O vacancy with added SH near the a-HfO<sub>2</sub>/a-In<sub>2</sub>O<sub>3</sub> interface, 0.6 Å into the a-In<sub>2</sub>O<sub>3</sub> from interface 1
functional: HSE06
remark: one site in one model; one charge is only metastable; the glass itself may hold the carrier; the passivant doesn't stay bonded at the defect; includes a wider rearrangement of the stack; this method missed its lab check
transition level above valence band of amorphous In2O3 (+3/+2): 3.02 eV